[r2SCAN] non-crystalline In-Ga oxide of metal composition In:Ga = 3:1, In atom (bonded to 5 O at 2.06 to 2.21 Å), defect-free, quenched sample 2 (remark: such values missed their lab check, which had only other elements; a learned potential made the glass): quadrupole coupling constant C_Q of ¹¹⁵In = 354 MHz, electric field gradient asymmetry parameter = 0.47
[r2SCAN] amorphous In-Ga-Zn-O (In:Ga:Zn = 4:1:1), In atom (bonded to 5 O and 1 H; to 5 O without the defect; 2.07 Å from the defect) at interstitial H (charge -1; as H on metal; nearest metals Zn at 1.7 Å, In at 2.1 Å, Ga at 2.2 Å, In at 3.2 Å and In at 3.7 Å) (remark: such values missed their lab check, which had only other elements; a learned potential made the glass; usually not the lowest form at this charge; includes a lasting rearrangement of the glass): quadrupole coupling constant C_Q of ¹¹⁵In = -430 MHz, electric field gradient asymmetry parameter = 0.69
[r2SCAN] underdense amorphous InGaZnO4 of density 5.24 g/cm³, In atom (bonded to 5 O; 3.01 Å from the defect) at interstitial H (charge +1; as a hydroxyl; nearest metals Ga at 2.5 Å, Zn at 2.7 Å, In at 2.9 Å, Ga at 3.0 Å and In at 3.0 Å) (remark: such values missed their lab check, which had only other elements; a learned potential made the glass): quadrupole coupling constant C_Q of ¹¹⁵In = -159 MHz, electric field gradient asymmetry parameter = 0.79
[r2SCAN] amorphous In2O3, In atom (bonded to 7 O at 2.18 to 2.64 Å), defect-free, quenched sample 2 (remark: such values missed their lab check, which had only other elements; a learned potential made the glass): quadrupole coupling constant C_Q of ¹¹⁵In = 123 MHz, electric field gradient asymmetry parameter = 0.38
[LAK on r²SCAN geometries] amorphous In-Ga-Zn-O (In:Ga:Zn = 2:1:1), In atom (bonded to 7 O; 2.96 Å from the defect) at interstitial H (charge -1; as a hydroxyl; nearest metals Zn at 2.3 Å, In at 2.6 Å, In at 2.7 Å, In at 3.0 Å and In at 3.0 Å) (remark: such values missed their lab check, which had only other elements; a learned potential made the glass; it may ionize in a larger cell; metals trap two of the electrons, and in HSE06 such forms are almost never as stable as charge +1; the sign means little, as η is near 1): quadrupole coupling constant C_Q of ¹¹⁵In = -168 MHz
[r2SCAN] amorphous In-Ga-Zn oxide (In:Ga:Zn = 10:1:1), In atom (neighbours O at 2.04, 2.13, 2.19 and 2.38 Å; H at 1.73 Å; nearest metal Zn at 3.15 Å; 1.73 Å from the defect) at interstitial H (charge -1; as H on metal; nearest metals In at 1.7 Å, In at 2.2 Å, Zn at 2.3 Å, Zn at 3.4 Å and In at 3.5 Å) (remark: such values missed their lab check, which had only other elements; a learned potential made the glass; usually not the lowest form at this charge; includes a lasting rearrangement of the glass): quadrupole coupling constant C_Q of ¹¹⁵In = -292 MHz, electric field gradient asymmetry parameter = 0.74
[r²SCAN with semicore states] non-crystalline In-Ga oxide of metal composition In:Ga = 1:1, In atom (bonded to 6 O at 2.11 to 2.28 Å), defect-free, quenched sample 3 (remark: such values missed their lab check, which had only other elements; a learned potential made the glass): quadrupole coupling constant C_Q of ¹¹⁵In = 87 MHz
[r2SCAN] non-crystalline In-Zn oxide of metal composition In:Zn = 1:1, In atom (bonded to 5 O; 2.83 Å from the defect) at interstitial H (charge -1; as H on metal; nearest metals Zn at 1.7 Å, Zn at 1.8 Å, In at 2.8 Å, Zn at 2.9 Å and Zn at 3.1 Å) (remark: such values missed their lab check, which had only other elements; a learned potential made the glass; usually not the lowest form at this charge; the sign means little, as η is near 1): quadrupole coupling constant C_Q of ¹¹⁵In = -170 MHz, electric field gradient asymmetry parameter = 0.98
[HSE06 on r²SCAN geometries] amorphous In-Ga-Zn-O (In:Ga:Zn = 4:2:3), In atom (bonded to 5 O; 3.12 Å from the defect) at interstitial H (charge -1; as H on metal; nearest metals Zn at 1.7 Å, In at 2.0 Å, Ga at 2.5 Å, Zn at 3.0 Å and In at 3.1 Å) (remark: such values missed their lab check, which had only other elements; a learned potential made the glass; usually not the lowest form at this charge; includes a lasting rearrangement of the glass): quadrupole coupling constant C_Q of ¹¹⁵In = 179 MHz
[HSE06 on r²SCAN geometries] amorphous In-Ga-Zn-O (In:Ga:Zn = 5:1:3), In atom (bonded to 5 O; 2.70 Å from the defect) at an O vacancy (charge 0; the missing O was bonded to 3 In and 1 Zn; nearest metals In at 1.7 Å, In at 1.9 Å, Zn at 2.2 Å, In at 2.7 Å and In at 3.5 Å) (remark: such values missed their lab check, which had only other elements; a learned potential made the glass): quadrupole coupling constant C_Q of ¹¹⁵In = 58 MHz
[HSE06 on r²SCAN geometries] non-crystalline In-Zn oxide of metal composition In:Zn = 1:2, In atom (bonded to 5 O; 3.86 Å from the defect) at an O vacancy (charge 0; the missing O was bonded to 2 In and 2 Zn; nearest metals In at 2.0 Å, Zn at 2.0 Å, Zn at 2.1 Å, In at 2.4 Å and Zn at 3.4 Å) (remark: such values missed their lab check, which had only other elements; a learned potential made the glass; it may ionize in a larger cell): quadrupole coupling constant C_Q of ¹¹⁵In = 110 MHz
[r2SCAN] amorphous In-Zn oxide (In:Zn = 5:1), In atom (bonded to 5 O; to 4 O without the defect; 3.89 Å from the defect) at an O vacancy (charge 0; the missing O was bonded to 4 In; nearest metals In at 1.8 Å, In at 2.0 Å, In at 2.8 Å, In at 2.8 Å and In at 3.7 Å) (remark: such values missed their lab check, which had only other elements; a learned potential made the glass; the structure isn't a minimum in HSE06; it may ionize in a larger cell; includes a lasting rearrangement of the glass): quadrupole coupling constant C_Q of ¹¹⁵In = 121 MHz, electric field gradient asymmetry parameter = 0.76
[HSE06 on r²SCAN geometries] non-crystalline In-Ga oxide of metal composition In:Ga = 1:2, In atom (bonded to 6 O; 2.52 Å from the defect) at an O vacancy (charge +2; the missing O was bonded to 4 In; nearest metals In at 2.0 Å, In at 2.2 Å, In at 2.5 Å, Ga at 3.2 Å and In at 3.5 Å) (remark: such values missed their lab check, which had only other elements; a learned potential made the glass; includes a lasting rearrangement of the glass; the sign means little, as η is near 1): quadrupole coupling constant C_Q of ¹¹⁵In = -299 MHz
[r2SCAN] amorphous In-Ga-Zn-O (In:Ga:Zn = 3:1:2), In atom (bonded to 4 O; 3.66 Å from the defect) at interstitial H (charge -1; as H on metal; nearest metals Zn at 1.7 Å, Ga at 1.8 Å, In at 2.6 Å, Ga at 3.2 Å and Zn at 3.2 Å) (remark: such values missed their lab check, which had only other elements; a learned potential made the glass; usually not the lowest form at this charge): quadrupole coupling constant C_Q of ¹¹⁵In = 118 MHz, electric field gradient asymmetry parameter = 0.50
[HSE06 on r²SCAN geometries] amorphous In-Ga-Zn-O (In:Ga:Zn = 3:1:1), In atom (bonded to 6 O; 3.94 Å from the defect) at an O vacancy holding one H (charge -1; as H on metal; the missing O was bonded to 2 In and 2 Zn; nearest metals Ga at 1.6 Å, In at 1.6 Å, Zn at 2.1 Å, Ga at 3.2 Å and Zn at 3.4 Å) (remark: such values missed their lab check, which had only other elements; a learned potential made the glass; it may ionize in a larger cell; metals trap two of the electrons, and in HSE06 such forms are almost never as stable as charge +1): quadrupole coupling constant C_Q of ¹¹⁵In = -132 MHz
[LAK on r²SCAN geometries] amorphous In-Ga-Zn-O (In:Ga:Zn = 1:1:4), In atom (bonded to 6 O; 3.34 Å from the defect) at interstitial H (charge -1; as H on metal; nearest metals Zn at 1.6 Å, Zn at 1.8 Å, In at 2.9 Å, Zn at 3.0 Å and In at 3.3 Å) (remark: such values missed their lab check, which had only other elements; a learned potential made the glass; usually not the lowest form at this charge; the sign means little, as η is near 1): quadrupole coupling constant C_Q of ¹¹⁵In = 267 MHz
[LAK on r²SCAN geometries] amorphous In-Ga-Zn oxide (In:Ga:Zn = 2:1:2), In atom (bonded to 5 O at 2.02 to 2.26 Å), defect-free, quenched sample 4 (remark: such values missed their lab check, which had only other elements; a learned potential made the glass): quadrupole coupling constant C_Q of ¹¹⁵In = 217 MHz
[HSE06 on r²SCAN geometries] amorphous In-Ga-Zn oxide (In:Ga:Zn = 1:4:1), In atom (bonded to 5 O; 2.66 Å from the defect) at interstitial H (charge +1; as a hydroxyl; nearest metals Ga at 2.4 Å, Ga at 2.5 Å, Ga at 2.6 Å, Ga at 2.6 Å and In at 2.7 Å) (remark: such values missed their lab check, which had only other elements; a learned potential made the glass): quadrupole coupling constant C_Q of ¹¹⁵In = -239 MHz
[r2SCAN] non-crystalline In-Ga oxide of metal composition In:Ga = 2:1, In atom (bonded to 5 O and 1 H; to 6 O without the defect; 1.97 Å from the defect) at an O vacancy holding one H (charge +1; as H on metal; the missing O was bonded to 2 In and 1 Ga; nearest metals In at 1.9 Å, In at 2.1 Å, Ga at 2.6 Å, Ga at 3.1 Å and Ga at 3.3 Å) (remark: such values missed their lab check, which had only other elements; a learned potential made the glass; the sign means little, as η is near 1): quadrupole coupling constant C_Q of ¹¹⁵In = 195 MHz, electric field gradient asymmetry parameter = 0.99